First-principles data

r2SCAN+D4 gives Cd2SeTe in P4/nmm (remark: doubtful: it includes the strain energy of another functional's geometry) a formation energy of -0.50 eV/atom.

r²SCAN predicts that neutral Hf on the Mn site in Hf$_{4}$Mn in I4/m, No. 87 (supercell of 25 atoms) has a mean outward shift of the defect site's first shell of neighbours of 0.148 Å and a largest shift of a host atom of 0.329 Å.

vdW-DF3-opt2 gives Tl substituting for Hg in Cu2HgSiSe4 in Pmn21 (1 in 4) (remark: doubtful: it includes the strain energy of another functional's geometry) a substitution energy of 0.19 eV.

r²SCAN predicts that neutral Ga on the Zr site (next to 3 Bi, 2 Ga and 10 Zr) in Zr$_{10}$Ga$_{3}$Bi$_{3}$ in P-62m, No. 189 (supercell of 32 atoms) has a mean outward shift of the defect site's first shell of neighbours of 0.025 Å and a largest shift of a host atom of 0.387 Å.